HSE06 gives the point defect Ag_Si in low quartz (silica) (charge 0, spin 1/2, about C2 symmetry, nucleus: O with 1 Si at 1.65 Å and 1 Ag at 2.05 Å, with the most spin, mean of 2 alike) (remark: HSE06, which gave the structure, may spread the hole too far) a principal component of A(¹⁷O) with the smallest absolute value of 64.0 MHz, a principal component of A(¹⁷O) with the second-largest magnitude of 72.4 MHz, a principal component of A(¹⁷O) with the largest absolute value of -162 MHz and a core-polarization contribution to the ¹⁷O isotropic hyperfine coupling constant of 63.2 MHz.
HSE06 gives the point defect Ru_Zn in wurtzite zinc oxide (space group P6_3mc, #186) (charge +1, spin 5/2, about C3v symmetry, nucleus: O with 4 Zn at 1.95 to 1.97 Å, 4.98 Å from the atom with the most spin, mean of 9 alike) a principal component of A(¹⁷O) with the smallest absolute value of -0.32 MHz, a principal component of A(¹⁷O) with the second-largest magnitude of -0.33 MHz, a principal component of A(¹⁷O) with the largest absolute value of -0.97 MHz and a core-polarization contribution to the ¹⁷O isotropic hyperfine coupling constant of 0.11 MHz.
HSE06 predicts that the point defect Ru_Hf in monoclinic hafnium oxide (charge -3, spin 1/2, about C1 symmetry, nucleus: O with 3 Hf at 2.04 to 2.20 Å and 1 Ru at 2.06 Å, 2.06 Å from the atom with the most spin) (remark: this charge is never the stable one) has a principal component of A(¹⁷O) with the smallest absolute value of 0.55 MHz, a principal component of A(¹⁷O) with the second-largest magnitude of 1.94 MHz, a principal component of A(¹⁷O) with the largest absolute value of 2.62 MHz and a core-polarization contribution to the ¹⁷O isotropic hyperfine coupling constant of -0.43 MHz.
HSE06 predicts that the point defect Ga_Al in alpha-alumina (charge +1, spin 1/2, about C1 symmetry, nucleus: O with 3 Al at 1.87 to 1.95 Å and 1 Ga at 2.04 Å, 2.67 Å from the atom with the most spin) has a principal component of A(¹⁷O) with the smallest absolute value of 2.59 MHz, a principal component of A(¹⁷O) with the second-largest magnitude of 2.72 MHz, a principal component of A(¹⁷O) with the largest absolute value of -10.1 MHz and a core-polarization contribution to the ¹⁷O isotropic hyperfine coupling constant of 3.27 MHz.
HSE06 predicts that Sn on In's site next to a vacancy of Zn in InGaZnO4 (space group P2/m) (Ga and Zn ordered in rows, charge 0, spin 1/2, on the In site with 6 O at a mean 2.19 Å, about C1 symmetry, nucleus: O with 2 Ga at 1.87 to 2.17 Å and 2 Zn at 2.00 to 2.02 Å, 2.53 Å from the atom with the most spin) (remark: this charge is never the stable one) has a principal component of A(¹⁷O) with the smallest absolute value of 1.20 MHz, a principal component of A(¹⁷O) with the second-largest magnitude of 1.40 MHz, a principal component of A(¹⁷O) with the largest absolute value of -40.4 MHz and a core-polarization contribution to the ¹⁷O isotropic hyperfine coupling constant of 11.5 MHz.
HSE06 predicts that Cu on Ti's site in rutile TiO2 (space group P42/mnm) (charge 0, spin 3/2, about C1 symmetry, nucleus: O with 3 Ti at 1.91 to 2.00 Å, 3.54 Å from the atom with the most spin, mean of 2 alike) (remark: a lower, rearranged state exists) has a principal component of A(¹⁷O) with the smallest absolute value of -0.27 MHz, a principal component of A(¹⁷O) with the second-largest magnitude of -0.57 MHz, a principal component of A(¹⁷O) with the largest absolute value of -5.26 MHz and a core-polarization contribution to the ¹⁷O isotropic hyperfine coupling constant of 1.34 MHz.
HSE06 predicts that the point defect Ti_Hf in ordered Hf0.5Zr0.5O2 (space group Pc, #7) (polar orthorhombic phase, Hf and Zr in alternate (001) planes, charge -2, spin 1, about C1 symmetry, nucleus: O with 2 Zr at 2.03 to 2.17 Å and 1 Hf at 2.10 Å, 3.59 Å from the atom with the most spin) has a principal component of A(¹⁷O) with the smallest absolute value of -1.70 MHz, a principal component of A(¹⁷O) with the second-largest magnitude of -1.82 MHz, a principal component of A(¹⁷O) with the largest absolute value of -3.66 MHz and a core-polarization contribution to the ¹⁷O isotropic hyperfine coupling constant of 0.34 MHz.